At the r²SCAN level, intermetallic CaMgPt (space group Pnma) shows a plasma frequency of 4.29 eV, a r.m.s. Fermi speed of 6.77 ×10⁵ m/s, a ρλ of 19.2 ×10⁻¹⁶ Ω m², a minimum plasma energy ħω_p of 4.11 eV, a largest intraband plasma frequency of 4.48 eV and a resistivity × MFP along the best axis of 17.0 ×10⁻¹⁶ Ω m².

According to r2SCAN+rVV10, AgSn4Se8 (space group R-3m) has a plasma frequency of 2.73 eV, a r.m.s. Fermi speed of 6.91 ×10⁵ m/s, a ρλ of 47.2 ×10⁻¹⁶ Ω m², a minimum plasma energy ħω_p of 2.13 eV, a largest intraband plasma frequency of 2.98 eV and a resistivity × MFP along the best axis of 40.1 ×10⁻¹⁶ Ω m².

According to r²SCAN, intermetallic SrCa<sub>2</sub>Pt<sub>9</sub> (space group R-3m) has a plasma frequency of 3.57 eV, a r.m.s. Fermi speed of 4.42 ×10⁵ m/s, a ρλ of 18.6 ×10⁻¹⁶ Ω m², a minimum plasma energy ħω_p of 2.27 eV, a largest intraband plasma frequency of 4.07 eV and a resistivity × MFP along the best axis of 14.7 ×10⁻¹⁶ Ω m².

At the r²SCAN level, intermetallic TaFeRu<sub>2</sub> (space group Fm-3m) shows a plasma frequency of 3.94 eV, a r.m.s. Fermi speed of 6.18 ×10⁵ m/s, a ρλ of 20.2 ×10⁻¹⁶ Ω m² and a spin polarization P of the electric current of -11 %.

According to r²SCAN, Ga<sub>3</sub>Ge (gallium germanide) (space group I4/mmm) has a plasma frequency of 11.18 eV, a r.m.s. Fermi speed of 15.3 ×10⁵ m/s, a ρλ of 6.27 ×10⁻¹⁶ Ω m², a minimum plasma energy ħω_p of 11.09 eV, a largest intraband plasma frequency of 11.37 eV and a resistivity × MFP along the best axis of 6.15 ×10⁻¹⁶ Ω m².

At the r²SCAN level, CaCo<sub>6</sub>Ge<sub>6</sub> (calcium cobalt germanide) (space group Immm) shows a plasma frequency of 2.32 eV, a r.m.s. Fermi speed of 2.59 ×10⁵ m/s, a ρλ of 26.5 ×10⁻¹⁶ Ω m², a minimum plasma energy ħω_p of 2.06 eV, a largest intraband plasma frequency of 2.74 eV and a resistivity × MFP along the best axis of 22.1 ×10⁻¹⁶ Ω m².

At the r2SCAN+U level, Bi<sub>2</sub>Cr<sub>3</sub>O<sub>8</sub> (bismuth chromium oxide) (space group P6<sub>3</sub>mc) shows a plasma frequency of 0.47 eV, a r.m.s. Fermi speed of 0.90 ×10⁵ m/s, a ρλ of 217 ×10⁻¹⁶ Ω m², a minimum plasma energy ħω_p of 0.24 eV, a largest intraband plasma frequency of 0.55 eV and a resistivity × MFP along the best axis of 162 ×10⁻¹⁶ Ω m².

According to r²SCAN, intermetallic Ti<sub>2</sub>Pd<sub>4</sub>Zn<sub>3</sub> (space group C2/m) has a plasma frequency of 2.71 eV, a r.m.s. Fermi speed of 3.01 ×10⁵ m/s, a ρλ of 22.6 ×10⁻¹⁶ Ω m², a minimum plasma energy ħω_p of 1.98 eV, a largest intraband plasma frequency of 3.07 eV and a resistivity × MFP along the best axis of 18.1 ×10⁻¹⁶ Ω m².

According to r²SCAN, ScRhIrSn (space group I-4m2) has a plasma frequency of 5.06 eV, a r.m.s. Fermi speed of 8.35 ×10⁵ m/s, a ρλ of 16.1 ×10⁻¹⁶ Ω m², a minimum plasma energy ħω_p of 2.39 eV, a largest intraband plasma frequency of 8.10 eV and a resistivity × MFP along the best axis of 6.39 ×10⁻¹⁶ Ω m².

At the r²SCAN level, Y3Au4Ga4 (space group Immm) shows a plasma frequency of 4.59 eV, a r.m.s. Fermi speed of 6.52 ×10⁵ m/s, a ρλ of 16.0 ×10⁻¹⁶ Ω m², a minimum plasma energy ħω_p of 2.39 eV, a largest intraband plasma frequency of 5.78 eV and a resistivity × MFP along the best axis of 10.2 ×10⁻¹⁶ Ω m².

At the r²SCAN level, YU3P4 (space group Cmmm) shows a plasma frequency of 3.02 eV, a r.m.s. Fermi speed of 3.35 ×10⁵ m/s, a ρλ of 22.9 ×10⁻¹⁶ Ω m², a minimum plasma energy ħω_p of 2.77 eV, a largest intraband plasma frequency of 3.23 eV and a resistivity × MFP along the best axis of 18.1 ×10⁻¹⁶ Ω m².

At the r²SCAN level, intermetallic ScAg<sub>7</sub> (space group Fm-3m) shows a plasma frequency of 4.26 eV, a r.m.s. Fermi speed of 6.51 ×10⁵ m/s and a ρλ of 18.4 ×10⁻¹⁶ Ω m².

At the r²SCAN level, La2NiN (space group Cmcm) shows a plasma frequency of 3.37 eV, a r.m.s. Fermi speed of 4.17 ×10⁵ m/s, a ρλ of 19.4 ×10⁻¹⁶ Ω m², a minimum plasma energy ħω_p of 1.63 eV, a largest intraband plasma frequency of 4.35 eV and a resistivity × MFP along the best axis of 11.8 ×10⁻¹⁶ Ω m².

According to r²SCAN, Ni12GeSi3 (space group P4/mmm) has a plasma frequency of 1.90 eV, a r.m.s. Fermi speed of 1.60 ×10⁵ m/s, a ρλ of 25.3 ×10⁻¹⁶ Ω m², a minimum plasma energy ħω_p of 1.81 eV, a largest intraband plasma frequency of 1.94 eV and a resistivity × MFP along the best axis of 23.8 ×10⁻¹⁶ Ω m².

According to r²SCAN, Ca<sub>3</sub>Hf<sub>2</sub>NbN<sub>6</sub> (calcium hafnium niobium nitride) (space group C2/m) has a plasma frequency of 3.54 eV, a r.m.s. Fermi speed of 6.04 ×10⁵ m/s, a ρλ of 24.1 ×10⁻¹⁶ Ω m², a minimum plasma energy ħω_p of 3.40 eV, a largest intraband plasma frequency of 3.72 eV and a resistivity × MFP along the best axis of 21.8 ×10⁻¹⁶ Ω m².

At the r²SCAN level, Mn<sub>5</sub>B<sub>6</sub> (manganese boride) (space group Cmmm) shows a plasma frequency of 3.41 eV, a r.m.s. Fermi speed of 3.52 ×10⁵ m/s, a ρλ of 16.0 ×10⁻¹⁶ Ω m², a minimum plasma energy ħω_p of 2.64 eV, a largest intraband plasma frequency of 3.82 eV and a resistivity × MFP along the best axis of 12.8 ×10⁻¹⁶ Ω m².